Simulation summary

zinc-blende CdSe (F-43m); LDA; computed minimum direct energy gap: 0.323 eV; vs observed: band gap = 1.7 eV (sphalerite, 300 K, direct)